Calculated properties

According to r2SCAN+rVV10, LaTi2Ge2 [I4/mmm] has a ρ_calc of 6.10 g cm⁻³, an energy relative to the most stable decomposition products of 54 meV per atom, a cohesive energy per atom of 5.23 eV atom⁻¹ and a total DOS at the Fermi energy of 0.47 per eV per atom.

According to r2SCAN+U, CsFe2F7 [P4/mmm] has a highest magnetic moment on any atom of 4.03 μ_B, a magnetisation μ_0M of 0.00 T and an energy of the lowest non-ferromagnetic order relative to the ferromagnetic state of -135 meV per magnetic atom.

According to DFT (r2SCAN), KGaS2 [I-42d] has a cell volume per atom of 25.2 Å³ per atom.

At the r2SCAN+rVV10 level, CsNaPtP2 [Cmcm] shows a cell volume per atom of 24.9 Å³ per atom.